- Ta2Nb2P3S [No. 187]: r2SCAN meta-GGA energy of formation -1.06 eV per atom
- ZnCr3O4 [Cm]: r2SCAN meta-GGA density 5.09 g/cm³, energy above competing phases 527 meV/atom, cohesive energy 4.42 eV/atom, states at Fermi level 0.21 per eV per atom
- Tl2Ge2O7 [No. 14]: r2SCAN meta-GGA energy of formation -1.32 eV per atom
- LaCuBeSi2S7 [P31], (10-10) surface: r2SCAN meta-GGA surface energy 0.39 J/m²
- YSc2B6 [No. 191]: r2SCAN meta-GGA net moment 0.00 μB per atom
- PtSeS/PtTeS vdW heterojunction: r2SCAN+rVV10 with HSE06 band edges (remark: this method failed a lab check: barrier for holes) hole barrier from the lower sheet into the upper 0.286 eV
- Fm-3m RbF(100) on Fm-3m CsF(100), fit 2: r2SCAN+rVV10 work of separation 0.219 J/m², shortest distance across 2.85 Å, interface dipole 0.264 eV
- Ti8Ga4N [No. 47]: r2SCAN meta-GGA shear modulus 67 GPa, Young's modulus 172 GPa